{"formula": "substitutional Co at the Ru site of the Σ5 (210)[001] symmetric tilt grain boundary in CsCl-type RuAl", "case": "substituting for Ru 1.5 Å from the boundary plane, one solute atom per 1.19 nm²", "xc": "DFT-r2SCAN", "remark": "not checked against measurements", "solute segregation energy, referenced to a substitutional site in bulk RuAl (negative values favour segregation) [eV]": 0.03}